First-principles data

formula, system, functional, remark, result
clean Mo(110), "reaction MoCl5 → MoCl4* + Cl* at a full inhibitor layer of diethyl sulfide (bound by Et2S → C2H5S* + C2H5*; 2.6 per nm²), less one molecule per cell,, in-plane cell area 1.54 nm²", optB88-vdW//r²SCAN+rVV10, "not checked against measurements; its electronic state is in doubt; the inhibitors move aside, over an unknown barrier; the reference layer relaxed to a lower form", energy change of reaction from isolated reactants to adsorbed products -6.10 eV
decomposition of surface-bound CH2NH2 to surface-bound CHNH2 and hydrogen adatom on Cu(111), -, rev-vdW-DF2, not checked against measurements, "energy change of the surface reaction, each species adsorbed on its own 0.49 eV"
amorphous SiO2 with 4.1 OH per nm², "reaction O-H* + MoCl5 → O-MoCl4* + HCl at a full inhibitor layer of methanesulfonic acid (bound by MeSO3H + OH* → CH3SO3* + H2O; 3.4 per nm²), 1.45 nm² cell", HSE06-D3(BJ)//r²SCAN+rVV10, not checked against measurements; one patch of a glass that a learned potential made; the slab has a lower form, energy change of reaction from isolated reactants to adsorbed products 1.69 eV; reaction energy between isolated reactants and isolated products 1.12 eV
reaction Ti(N(CH3)2)3(Cp)* → Ti(N(CH3)2)3* + (Cp)* on Si-terminated C54-TiSi2(111), -, r²SCAN+rVV10//rev-vdW-DF2, this method puts whole depositions too far uphill; the surface itself rearranges, "energy change of the surface reaction, each species adsorbed on its own -0.19 eV"
the reaction (Cp)* → cyclo[CCHCHCHCH]* + H* on N-terminated ε-TaN(10-11), -, RPBE//rev-vdW-DF2, not checked against measurements, "energy change of the surface reaction, each species adsorbed on its own -0.88 eV"
reaction Ir(hfac)(CO)2* + H* → Ir(CO)2* + Hhfac* on Ir(111), "Hhfac: hexafluoroacetylacetone (enol), hfac: hexafluoroacetylacetonate", rev-vdW-DF2, this method puts whole depositions too far uphill, "energy change of the surface reaction, each species adsorbed on its own 0.12 eV"
ligand dissociation step on Al-terminated gamma-TiAl(110) (Al(N(CH3)2)F2* → AlF2* + N(CH3)2*), -, optB88-vdW//rev-vdW-DF2, this method puts whole depositions too far uphill, "energy change of the surface reaction, each species adsorbed on its own 0.52 eV"
the reaction CH2C(C)C(C)CHCHCC* → CH2C(C)C(C)CHCHC* + C* on Ru(0001), -, optB88-vdW//rev-vdW-DF2, not checked against measurements, "energy change of the surface reaction, each species adsorbed on its own -0.61 eV"
a-Si3N4 with an areal density of 4.3 per nm² for NH2 and 4.3 per nm² for NH, "reaction N-H* + PCl3 → N-PCl2* + HCl, in-plane cell area 1.16 nm²", rev-vdW-DF2//r²SCAN+rVV10, not checked against measurements; its edge-sharing tetrahedra may be unusually reactive; one patch of a glass that a learned potential made; the slab has a lower form, reaction energy between isolated reactants and isolated products -0.65 eV
surface decomposition of CH3CHCH* to CH3CCH* + H* on the Al termination of θ-CuAl2(001), -, rev-vdW-DF2, not checked against measurements, "energy change of the surface reaction, each species adsorbed on its own 0.64 eV"
"clean strained Si(001)-(2×1), ε∥ = +1.5%", "reaction Ge2H6(g) → GeH3* + GeH3* (dissociative adsorption; the two halves go to facing atoms of two dimer rows) at whichever two nearby dimer atoms give the lowest path (bare Si and bare Si), in-plane supercell area 2.44 nm²", rev-vdW-DF2//r²SCAN+rVV10, not checked against measurements; the path was followed in a higher electronic state, ΔE_rxn from the separated reactants to the product -1.97 eV
a-Al2O3 slab with 7.2 surface OH per nm², "reaction Mo(CO)6 → Mo(CO)5* + CO at a full inhibitor layer of methanethiol (bound by MeSH + OH* → CH3S* + H2O; 4.5 per nm²), in-plane cell area 1.11 nm²", rev-vdW-DF2//r²SCAN+rVV10, not checked against measurements; one patch of a glass that a learned potential made; the slab has a lower form, energy change of reaction from isolated reactants to adsorbed products 1.39 eV; reaction energy between isolated reactants and isolated products 1.56 eV
"hydroxylated monoclinic ZrO2(-111), with 4.5 bridging OH per nm²", "reaction O-H* + RuCpEt(CO)2 → O-RuEt(CO)2* + CpH (RuCpEt(CO)2 = dicarbonyl(cyclopentadienyl)(ethyl)ruthenium), 1.33 nm² cell", r²SCAN+rVV10, not checked against measurements, "energy change of reaction from isolated reactants to adsorbed products 0.23 eV; reaction energy between isolated reactants and isolated products 1.21 eV; ΔEr for non-interacting reactants going to non-interacting products, with the surface annealed 0.57 eV; byproduct desorption energy, E_des 0.98 eV"
Nb(110) at a terrace loading of 0.8 Br/nm², "etch step *NbBr3 + *Br → NbBr4(g) (the Nb is an adatom, and takes Br from the terrace), 1.23 nm² slab cell", RPBE//r²SCAN+rVV10, not checked against measurements; the open-shell product is less sure, reaction energy with the separated products as the final state 4.10 eV; reaction energy of the product desorption step 3.80 eV; desorption energy of the gas-phase product from its most stable adsorbed configuration found 3.83 eV
"silicon oxycarbide (amorphous, 9 at% C, 0 at% H, model formula Si42C10O64)", "reaction Si-C + NH3 → Si-NH2 + H-C of one molecule with one Si-C bond, one representative site: d(Si–C) = 1.89 Å, attacked Si neighbors 2 O + 2 C, leaving C neighbors 4 Si, ∠Si–C–Si = 84°, 103°, 112° from this bond", r²SCAN on r²SCAN+rVV10 geometries, the same calculation in r2SCAN+rVV10 missed its lab check on reaction energies; the glass is a bond-switching model; other bonds change too, overall reaction energy from the free gas molecule and guest-free glass to the product (negative if downhill) 1.14 eV
H-passivated Ge(111), "reaction H* + H* → H2(g) (recombinative desorption) at two neighbouring top atoms (Ge-H and Ge-H), in-plane supercell area 1.25 nm²", RPBE//r²SCAN+rVV10, not checked against measurements, "energy change of reaction, final state = separated products 1.07 eV; energy change of reaction up to the adsorbed products 1.35 eV; E_des (product) -0.28 eV"
CHOH* → CH* + OH* on Si-terminated IrSi(011) (lattice parameters b < a < c), -, optB88-vdW//rev-vdW-DF2, not checked against measurements, "energy change of the surface reaction, each species adsorbed on its own -0.76 eV"
reaction Ti(N(CH3)2)2(NH3)(Cp)* → Ti(N(CH3)2)2(NH2)(Cp)* + H* on N/Ti-terminated TiN(100), -, r²SCAN+rVV10//rev-vdW-DF2, this method puts whole depositions too far uphill, "energy change of the surface reaction, each species adsorbed on its own -0.69 eV"
decomposition of surface-bound CH2C to surface-bound CHC and hydrogen adatom on W(110), -, RPBE//rev-vdW-DF2, not checked against measurements, "energy change of the surface reaction, each species adsorbed on its own -1.09 eV"
the reaction SiF2I2* → SiFI2* + F* on Ni-terminated δ-Ni2Si(100) (axes b < a < c), -, r²SCAN+rVV10//rev-vdW-DF2, not checked against measurements, "energy change of the surface reaction, each species adsorbed on its own -0.70 eV"
dissociation of adsorbed C2H5 into C2H4* and H* on Si-terminated TaSi2(10-12), -, rev-vdW-DF2, not checked against measurements, "energy change of the surface reaction, each species adsorbed on its own 0.32 eV"
reaction H2* → 2 H* on Si-terminated hexagonal MoSi2(10-11), -, rev-vdW-DF2, not checked against measurements, "energy change of the surface reaction, each species adsorbed on its own -0.83 eV"
a-HfO2 slab with 6.7 surface OH per nm², "reaction MoO2Cl2 → MoO2Cl* + Cl* at a full inhibitor layer of butanethiol (bound by BuSH + OH* → C4H9S* + H2O; 3.3 per nm²), in-plane cell area 1.19 nm²", r²SCAN+rVV10, not checked against measurements; one patch of a glass that a learned potential made, energy change of reaction from isolated reactants to adsorbed products -0.75 eV
SiI2OC(CH3)(CHC(CH3)(O))* → SiIOC(CH3)(CHC(CH3)(O))* + I* on Si-terminated CoSi2(111), -, rev-vdW-DF2, not checked against measurements, "energy change of the surface reaction, each species adsorbed on its own -0.28 eV"
"NO* + * → N* + O* on Al/Ir-terminated IrAl(110), with * a surface site", -, rev-vdW-DF2, not checked against measurements, "energy change of the surface reaction, each species adsorbed on its own -1.67 eV"
dissociation of adsorbed CH3 into CH2* and H* on Al-terminated Al3Ti(110), -, RPBE//rev-vdW-DF2, not checked against measurements, "energy change of the surface reaction, each species adsorbed on its own 0.50 eV"
elementary step CH2OH* → HCHO* + H* on the Ru/Si-terminated (110) surface of RuSi in the CsCl structure type, -, rev-vdW-DF2, not checked against measurements, "energy change of the surface reaction, each species adsorbed on its own -0.18 eV"
the reaction C2H2* → CHC* + H* on Si-terminated NiSi2(111), -, RPBE//rev-vdW-DF2, not checked against measurements, "energy change of the surface reaction, each species adsorbed on its own 0.79 eV"
SiClCH3* dissociation to SiCH3* + Cl* on the CoSi(100) surface exposing both Co and Si, -, rev-vdW-DF2, not checked against measurements, "energy change of the surface reaction, each species adsorbed on its own 0.14 eV"
hydrogenated amorphous silicon carbon nitride (SiCN:H) with 39 at.% H (model composition Si36N22C28H54), "reaction Si-CH3 + H2 → Si-H + CH4 of one molecule with one Si-CH3 bond, single site chosen for a low-energy transition state: bond length 1.87 Å, Si under attack with 2 N and 2 C neighbors, departing C with 3 H and 1 Si neighbors and angles to the bond of 109°, 110° and 114°", PBE0-D3(BJ) on r²SCAN+rVV10 geometries, the same calculation in r2SCAN+rVV10 missed its lab check on reaction energies; the glass is a bond-switching model, "reaction energy (relative to the gas-phase molecule and pristine glass, by-product in the gas phase, negative if exothermic) -0.29 eV"
the reaction Sc(MeCp)* + H* → Sc* + MeCpH* on Al/Sc-terminated Al3Sc(111), MeCpH: 1-methylcyclopentadiene, optB88-vdW//rev-vdW-DF2, this method puts whole depositions too far uphill, "energy change of the surface reaction, each species adsorbed on its own 2.17 eV"
the reaction Rh(cyclo[CH2CHCHCHCHCH])(MeCp)* → Rh(MeCp)* + cyclo[CH2CHCHCHCHCH]* on Rh(111), -, rev-vdW-DF2, this method puts whole depositions too far uphill, "energy change of the surface reaction, each species adsorbed on its own -0.40 eV"